crystal & symmetry & case & theory & result \\
\hline
Zr3V2CrAs3 & I4/mmm & - & PBEsol & largest site-resolved magnetic moment 1.48 μ_B; magnetization 0.00 T; unsigned degree of spin polarisation at E$_F$ 0.00 %; E(lowest non-FM order) − E(FM) -51 meV per magnetic atom \\
CoPd$_5$Te & P4/mmm & double counting: fixed, bands: r2scan, kelvin: 600 & r²SCAN+DMFT at 600 K with a fixed double counting, paramagnetic & paramagnetic DMFT band gap 0.0 eV; DMFT long-time local moment along one axis in the paramagnetic state, maximum over sites 1.91 μ_B; largest instantaneous local magnetic moment along one axis from DMFT 1.99 μ_B \\
Ni$_2$Fe$_6$O$_9$(TeO$_3$)$_2$ & R32 & - & r²SCAN+U+rVV10 & volume 11.8 Å^3/atom \\
Ga$_8$GeAs$_6$Te & F-43m & - & r2SCAN & net magnetic moment μ 0.00 Bohr magnetons per atom \\